Computed values

Formula  Space group  Functional  Result
Hg2Cd4S4TeSe  No. 1  PET-MAD-S 1.6 (machine-learned potential)  shear modulus (Hill average) 13.66 GPa; Young's modulus (Hill average) 37.65 GPa; highest zone-centre vibration of the computed cell 278.7 cm⁻¹; energy of mixing from Cd2HgS2Te and Cd2HgS2Se in the Cm structure 2.170 meV/atom; Poisson's ratio (Hill average) 0.378; longitudinal speed of sound in a polycrystal 3.426 km/s
BiBaLi  No. 129  SevenNet-l3i5 (machine-learned potential)  shear modulus (Hill average) 10.57 GPa; Young's modulus (Hill average) 28.14 GPa; elastic constant C11 44.21 GPa; elastic constant C12 27.40 GPa; elastic constant C13 22.41 GPa; elastic constant C33 28.79 GPa
AlYO2S  No. 99  PET-OMAD-S (machine-learned potential)  shear modulus (Hill average) 60.12 GPa; Young's modulus (Hill average) 154.2 GPa; elastic constant C11 241.0 GPa; elastic constant C12 110.5 GPa; elastic constant C13 58.86 GPa; elastic constant C33 162.3 GPa
Ge4SSe3  Pmmm  DFT (r2SCAN)  shear modulus (Hill average) 47.76 GPa; Young's modulus (Hill average) 114.6 GPa; Poisson's ratio (Hill average) 0.200; longitudinal speed of sound in a polycrystal 4.864 km/s; transverse speed of sound in a polycrystal 2.978 km/s; elastic Debye temperature 351.7 K
CdAgCuGeTe4  No. 82  DFT (PBEsol)  shear modulus (Hill average) 17.45 GPa; Young's modulus (Hill average) 46.90 GPa; highest zone-centre vibration of the computed cell 216.3 cm⁻¹; energy of mixing from Cu2CdGeTe4 and Ag2CdGeTe4 in the I-42m structure -1.306 meV/atom; Poisson's ratio (Hill average) 0.344; longitudinal speed of sound in a polycrystal 3.469 km/s
Ga2Zn2LuSr  No. 164  SevenNet-l3i5 (machine-learned potential)  shear modulus (Hill average) 23.46 GPa; Young's modulus (Hill average) 61.52 GPa; elastic constant C11 109.3 GPa; elastic constant C12 49.70 GPa; elastic constant C13 37.49 GPa; elastic constant C33 56.29 GPa
Zn4BeS4Te  No. 160  MACE-MPA-0 (machine-learned potential)  shear modulus (Hill average) 25.97 GPa; Young's modulus (Hill average) 68.61 GPa; elastic constant C11 97.41 GPa; elastic constant C12 50.08 GPa; elastic constant C13 37.67 GPa; elastic constant C33 130.8 GPa
AlPS2Te2  No. 1  PET-OMAD-S (machine-learned potential)  shear modulus (Hill average) 10.78 GPa; Young's modulus (Hill average) 27.30 GPa; highest zone-centre vibration of the computed cell 487.6 cm⁻¹; Poisson's ratio (Hill average) 0.266; longitudinal speed of sound in a polycrystal 2.977 km/s; transverse speed of sound in a polycrystal 1.680 km/s
BaScMg  Imma  PET-MAD-S 1.6 (machine-learned potential)  shear modulus (Hill average) 11.58 GPa; Young's modulus (Hill average) 29.53 GPa; Poisson's ratio (Hill average) 0.275; longitudinal speed of sound in a polycrystal 3.355 km/s; transverse speed of sound in a polycrystal 1.869 km/s; elastic Debye temperature 190.3 K
Pt3GeSi2  No. 8  PET-OMat-S (machine-learned potential)  shear modulus (Hill average) 22.97 GPa; Young's modulus (Hill average) 64.93 GPa; Poisson's ratio (Hill average) 0.414; longitudinal speed of sound in a polycrystal 3.623 km/s; transverse speed of sound in a polycrystal 1.390 km/s; elastic Debye temperature 183.9 K
MgBa2SeO6  No. 225  DFT (PBEsol)  shear modulus (Hill average) 80.89 GPa; Young's modulus (Hill average) 200.9 GPa; elastic constant C11 203.9 GPa; elastic constant C12 92.63 GPa; elastic constant C44 103.9 GPa; Poisson's ratio (Hill average) 0.242
V3P  No. 223  HISS  shear modulus (Hill average) 147.5 GPa; Young's modulus (Hill average) 370.7 GPa; elastic constant C11 529.0 GPa; elastic constant C12 115.9 GPa; elastic constant C44 117.5 GPa; Poisson's ratio (Hill average) 0.256